According to HSE06 + Boltzmann transport with a constant mean free path, the cobalt palladium tantalum selenide Co2PdTa4Se12 in C2/m (at the r2SCAN equilibrium geometry, lattice constants ordered b < a < c) (remark: not checked against measurements; without dispersion, so weakly bound layers or chains may lie too far apart; its Fermi surface is small, so slight doping could change this greatly; this method found a gap on its coarse mesh, which may be false) has an orbital MR (B ⊥ I, Bλ = 100 T nm, three-axis average) of 6.3 %, an orbital MR (B ⊥ I, Bλ = 1000 T nm, three-axis average) of 200 %, an orbital Δρ/ρ (B ∥ I, three-axis average, Bℓ = 100 T nm) of 2.1 % and an orbital Δρ/ρ (B ∥ I, three-axis average, Bℓ = 1000 T nm) of 38 %.